DFT-PBEsol gives elpasolite Br6Cs2NaY (#225) a theoretical min. direct gap of 4.167 eV.